Task: estimate the HSE result for Li₂HgTe₂ [I4̄2d, tetragonal].
Answer: calculated minimum direct energy gap 1.71 eV and calculated band gap including spin-orbit coupling 1.44 eV

Q: What does HSE give for BaY₂Te₄ [Cm, monoclinic]?
A: The calculated minimum direct energy gap is 1.55 eV and the calculated band gap including spin-orbit coupling is 1.35 eV.